Within r2SCAN, orthorhombic SrAu10In2 [Fmmm, no. 69] is found to have a plasma energy ħω_p of 5.02 eV, a Fermi-surface rms average of v_F of 8.33 ×10⁵ m/s, a ρ·λ of 17.3 ×10⁻¹⁶ Ω m², a plasma frequency along the direction where it is lowest of 4.32 eV, a maximum plasma frequency of 5.58 eV and a ρ_0λ along the best axis of 13.9 ×10⁻¹⁶ Ω m². rhombohedral Ca3Pd8In [R3m, no. 160] was studied in r2SCAN, where its plasma energy ħω_p equals 3.15 eV, its Fermi-surface rms average of v_F equals 4.08 ×10⁵ m/s, its ρ·λ equals 21.1 ×10⁻¹⁶ Ω m², its plasma frequency along the direction where it is lowest equals 2.82 eV, its maximum plasma frequency equals 3.31 eV and its ρ_0λ along the best axis equals 19.2 ×10⁻¹⁶ Ω m². alpha-NaHg was studied in r2SCAN, where its plasma energy ħω_p equals 4.85 eV, its Fermi-surface rms average of v_F equals 8.05 ×10⁵ m/s, its ρ·λ equals 18.4 ×10⁻¹⁶ Ω m², its plasma frequency along the direction where it is lowest equals 3.25 eV, its maximum plasma frequency equals 5.60 eV and its ρ_0λ along the best axis equals 14.4 ×10⁻¹⁶ Ω m². hexagonal Ti3AsN2 [P63/mmc, no. 194] was studied in r2SCAN, where its plasma energy ħω_p equals 4.50 eV, its Fermi-surface rms average of v_F equals 3.92 ×10⁵ m/s, its ρ·λ equals 10.4 ×10⁻¹⁶ Ω m², its plasma frequency along the direction where it is lowest equals 4.16 eV, its maximum plasma frequency equals 5.12 eV and its ρ_0λ along the best axis equals 8.89 ×10⁻¹⁶ Ω m². Within r2SCAN, Pd8SbSe2 [C2/m] is found to have a plasma energy ħω_p of 3.06 eV, a Fermi-surface rms average of v_F of 3.60 ×10⁵ m/s, a ρ·λ of 20.4 ×10⁻¹⁶ Ω m², a plasma frequency along the direction where it is lowest of 2.63 eV, a maximum plasma frequency of 3.42 eV and a ρ_0λ along the best axis of 16.8 ×10⁻¹⁶ Ω m². monoclinic FeNiPt [Cm, no. 8] was studied in r2SCAN, where its plasma energy ħω_p equals 5.48 eV, its Fermi-surface rms average of v_F equals 4.52 ×10⁵ m/s, its ρ·λ equals 10.3 ×10⁻¹⁶ Ω m², its plasma frequency along the direction where it is lowest equals 5.36 eV, its maximum plasma frequency equals 5.65 eV and its ρ_0λ along the best axis equals 9.49 ×10⁻¹⁶ Ω m². orthorhombic Y2CoRuGa [Imm2, no. 44] was studied in r2SCAN, where its plasma energy ħω_p equals 3.70 eV, its Fermi-surface rms average of v_F equals 4.03 ×10⁵ m/s, its ρ·λ equals 16.1 ×10⁻¹⁶ Ω m², its plasma frequency along the direction where it is lowest equals 2.56 eV, its maximum plasma frequency equals 4.84 eV and its ρ_0λ along the best axis equals 10.5 ×10⁻¹⁶ Ω m². Within r2SCAN, tetragonal TaRhPt2 [I4/mmm, no. 139] is found to have a plasma energy ħω_p of 3.52 eV, a Fermi-surface rms average of v_F of 3.70 ×10⁵ m/s, a ρ·λ of 16.5 ×10⁻¹⁶ Ω m², a plasma frequency along the direction where it is lowest of 3.32 eV, a maximum plasma frequency of 3.88 eV and a ρ_0λ along the best axis of 13.9 ×10⁻¹⁶ Ω m². Ca3NiP2 [Pnma] was studied in r2SCAN, where its plasma energy ħω_p equals 0.41 eV, its Fermi-surface rms average of v_F equals 1.28 ×10⁵ m/s, its ρ·λ equals 436 ×10⁻¹⁶ Ω m², its plasma frequency along the direction where it is lowest equals 0.21 eV, its maximum plasma frequency equals 0.63 eV and its ρ_0λ along the best axis equals 213 ×10⁻¹⁶ Ω m². Mg5Zn4 [C2/m] was studied in r2SCAN, where its plasma energy ħω_p equals 6.53 eV, its Fermi-surface rms average of v_F equals 9.75 ×10⁵ m/s, its ρ·λ equals 11.9 ×10⁻¹⁶ Ω m², its plasma frequency along the direction where it is lowest equals 5.43 eV, its maximum plasma frequency equals 7.14 eV and its ρ_0λ along the best axis equals 10.5 ×10⁻¹⁶ Ω m². Within r2SCAN, tetragonal MgHf4In5 [P4/mmm, no. 123] is found to have a plasma energy ħω_p of 4.31 eV, a Fermi-surface rms average of v_F of 5.72 ×10⁵ m/s, a ρ·λ of 16.3 ×10⁻¹⁶ Ω m², a plasma frequency along the direction where it is lowest of 2.83 eV, a maximum plasma frequency of 4.88 eV and a ρ_0λ along the best axis of 12.9 ×10⁻¹⁶ Ω m². Within r2SCAN, monoclinic BaGaN [C2/m, no. 12] is found to have a plasma energy ħω_p of 2.46 eV, a Fermi-surface rms average of v_F of 4.79 ×10⁵ m/s, a ρ·λ of 42.0 ×10⁻¹⁶ Ω m², a plasma frequency along the direction where it is lowest of 0.89 eV, a maximum plasma frequency of 3.18 eV and a ρ_0λ along the best axis of 26.0 ×10⁻¹⁶ Ω m². tetragonal La2ScIr4Si3 [P-4m2, no. 115] was studied in r2SCAN, where its plasma energy ħω_p equals 3.44 eV, its Fermi-surface rms average of v_F equals 4.22 ×10⁵ m/s, its ρ·λ equals 18.4 ×10⁻¹⁶ Ω m², its plasma frequency along the direction where it is lowest equals 3.09 eV, its maximum plasma frequency equals 3.60 eV and its ρ_0λ along the best axis equals 16.1 ×10⁻¹⁶ Ω m². Within r2SCAN, monoclinic BaIrO3 [C2/m, no. 12] is found to have a plasma energy ħω_p of 0.49 eV, a Fermi-surface rms average of v_F of 0.64 ×10⁵ m/s, a ρ·λ of 149 ×10⁻¹⁶ Ω m², a plasma frequency along the direction where it is lowest of 0.35 eV, a maximum plasma frequency of 0.63 eV and a ρ_0λ along the best axis of 83.4 ×10⁻¹⁶ Ω m². orthorhombic Ti3GeC [Pnma, no. 62] was studied in r2SCAN, where its plasma energy ħω_p equals 3.24 eV, its Fermi-surface rms average of v_F equals 3.15 ×10⁵ m/s, its ρ·λ equals 15.7 ×10⁻¹⁶ Ω m², its plasma frequency along the direction where it is lowest equals 1.55 eV, its maximum plasma frequency equals 4.85 eV and its ρ_0λ along the best axis equals 7.45 ×10⁻¹⁶ Ω m². Within r2SCAN, tetragonal Hf3Te [I-4, no. 82] is found to have a plasma energy ħω_p of 1.47 eV, a Fermi-surface rms average of v_F of 1.80 ×10⁵ m/s, a ρ·λ of 44.4 ×10⁻¹⁶ Ω m², a plasma frequency along the direction where it is lowest of 1.17 eV, a maximum plasma frequency of 1.60 eV and a ρ_0λ along the best axis of 38.0 ×10⁻¹⁶ Ω m². orthorhombic Al5Si [Cmmm, no. 65] was studied in r2SCAN, where its plasma energy ħω_p equals 10.87 eV, its Fermi-surface rms average of v_F equals 13.6 ×10⁵ m/s, its ρ·λ equals 6.00 ×10⁻¹⁶ Ω m², its plasma frequency along the direction where it is lowest equals 10.63 eV, its maximum plasma frequency equals 11.01 eV and its ρ_0λ along the best axis equals 5.81 ×10⁻¹⁶ Ω m². ZrCo [Pnma] was studied in r2SCAN, where its plasma energy ħω_p equals 2.58 eV, its Fermi-surface rms average of v_F equals 3.06 ×10⁵ m/s, its ρ·λ equals 24.1 ×10⁻¹⁶ Ω m², its plasma frequency along the direction where it is lowest equals 2.40 eV, its maximum plasma frequency equals 2.74 eV and its ρ_0λ along the best axis equals 22.1 ×10⁻¹⁶ Ω m². Within r2SCAN, tetragonal SrRu2AsP [I4mm, no. 107] is found to have a plasma energy ħω_p of 3.59 eV, a Fermi-surface rms average of v_F of 5.38 ×10⁵ m/s, a ρ·λ of 21.6 ×10⁻¹⁶ Ω m², a plasma frequency along the direction where it is lowest of 3.30 eV, a maximum plasma frequency of 3.72 eV and a ρ_0λ along the best axis of 20.6 ×10⁻¹⁶ Ω m². Within r2SCAN, orthorhombic La4Cu3Zn [Pmm2, no. 25] is found to have a plasma energy ħω_p of 3.13 eV, a Fermi-surface rms average of v_F of 3.20 ×10⁵ m/s, a ρ·λ of 17.3 ×10⁻¹⁶ Ω m², a plasma frequency along the direction where it is lowest of 2.83 eV, a maximum plasma frequency of 3.45 eV and a ρ_0λ along the best axis of 15.0 ×10⁻¹⁶ Ω m². orthorhombic ZrPtSb [Pnma, no. 62] was studied in r2SCAN, where its plasma energy ħω_p equals 3.23 eV, its Fermi-surface rms average of v_F equals 3.42 ×10⁵ m/s, its ρ·λ equals 17.4 ×10⁻¹⁶ Ω m², its plasma frequency along the direction where it is lowest equals 3.16 eV, its maximum plasma frequency equals 3.32 eV and its ρ_0λ along the best axis equals 16.3 ×10⁻¹⁶ Ω m². silver subfluoride (Ag2F) was studied in r2SCAN, where its plasma energy ħω_p equals 4.78 eV, its Fermi-surface rms average of v_F equals 10.8 ×10⁵ m/s, its ρ·λ equals 23.5 ×10⁻¹⁶ Ω m², its plasma frequency along the direction where it is lowest equals 2.27 eV, its maximum plasma frequency equals 5.63 eV and its ρ_0λ along the best axis equals 17.0 ×10⁻¹⁶ Ω m². Within r2SCAN, monoclinic SmCH [C2/m, no. 12] is found to have a plasma energy ħω_p of 3.21 eV, a Fermi-surface rms average of v_F of 5.19 ×10⁵ m/s, a ρ·λ of 26.9 ×10⁻¹⁶ Ω m², a plasma frequency along the direction where it is lowest of 2.49 eV, a maximum plasma frequency of 4.09 eV and a ρ_0λ along the best axis of 17.9 ×10⁻¹⁶ Ω m². Within r2SCAN+rVV10, tetragonal CsAgPb2Cl7 [I-4m2, no. 119] is found to have a plasma energy ħω_p of 2.08 eV, a Fermi-surface rms average of v_F of 3.94 ×10⁵ m/s, a ρ·λ of 48.7 ×10⁻¹⁶ Ω m², a plasma frequency along the direction where it is lowest of 0.16 eV, a maximum plasma frequency of 2.55 eV and a ρ_0λ along the best axis of 32.5 ×10⁻¹⁶ Ω m². Within r2SCAN, orthorhombic Y2AgGa [Amm2, no. 38] is found to have a plasma energy ħω_p of 3.20 eV, a Fermi-surface rms average of v_F of 3.86 ×10⁵ m/s, a ρ·λ of 19.7 ×10⁻¹⁶ Ω m², a plasma frequency along the direction where it is lowest of 2.26 eV, a maximum plasma frequency of 4.42 eV and a ρ_0λ along the best axis of 11.4 ×10⁻¹⁶ Ω m². tetragonal Cu3RuS4 [I-42m, no. 121] was studied in r2SCAN, where its plasma energy ħω_p equals 1.99 eV, its Fermi-surface rms average of v_F equals 2.67 ×10⁵ m/s, its ρ·λ equals 35.4 ×10⁻¹⁶ Ω m², its plasma frequency along the direction where it is lowest equals 1.40 eV, its maximum plasma frequency equals 2.23 eV and its ρ_0λ along the best axis equals 28.5 ×10⁻¹⁶ Ω m². Sc2TiRu5Si2 [P4/mbm] was studied in r2SCAN, where its plasma energy ħω_p equals 3.30 eV, its Fermi-surface rms average of v_F equals 2.87 ×10⁵ m/s, its ρ·λ equals 14.1 ×10⁻¹⁶ Ω m², its plasma frequency along the direction where it is lowest equals 2.78 eV, its maximum plasma frequency equals 4.15 eV and its ρ_0λ along the best axis equals 9.29 ×10⁻¹⁶ Ω m². Within r2SCAN, Ba2IrPt3Sb4 [P-4m2] is found to have a plasma energy ħω_p of 4.03 eV, a Fermi-surface rms average of v_F of 5.17 ×10⁵ m/s, a ρ·λ of 16.9 ×10⁻¹⁶ Ω m², a plasma frequency along the direction where it is lowest of 1.85 eV, a maximum plasma frequency of 4.76 eV and a ρ_0λ along the best axis of 12.1 ×10⁻¹⁶ Ω m². Within r2SCAN, tetragonal Y3Rh2Sn [P4/mmm, no. 123] is found to have a plasma energy ħω_p of 4.33 eV, a Fermi-surface rms average of v_F of 5.91 ×10⁵ m/s, a ρ·λ of 16.5 ×10⁻¹⁶ Ω m², a plasma frequency along the direction where it is lowest of 4.13 eV, a maximum plasma frequency of 4.42 eV and a ρ_0λ along the best axis of 15.3 ×10⁻¹⁶ Ω m². cubic Hf4Rh7Sn6 [Im-3m, no. 229] was studied in r2SCAN, where its plasma energy ħω_p equals 1.77 eV, its Fermi-surface rms average of v_F equals 2.24 ×10⁵ m/s and its ρ·λ equals 37.5 ×10⁻¹⁶ Ω m². Ti3NbZn2 [Cmmm] was studied in r2SCAN, where its plasma energy ħω_p equals 2.25 eV, its Fermi-surface rms average of v_F equals 1.80 ×10⁵ m/s, its ρ·λ equals 18.9 ×10⁻¹⁶ Ω m², its plasma frequency along the direction where it is lowest equals 2.12 eV, its maximum plasma frequency equals 2.40 eV and its ρ_0λ along the best axis equals 16.8 ×10⁻¹⁶ Ω m². hexagonal Sr3PtGa3Ge2 [P-62m, no. 189] was studied in r2SCAN, where its plasma energy ħω_p equals 2.96 eV, its Fermi-surface rms average of v_F equals 4.67 ×10⁵ m/s, its ρ·λ equals 29.3 ×10⁻¹⁶ Ω m², its plasma frequency along the direction where it is lowest equals 2.24 eV, its maximum plasma frequency equals 3.26 eV and its ρ_0λ along the best axis equals 24.5 ×10⁻¹⁶ Ω m².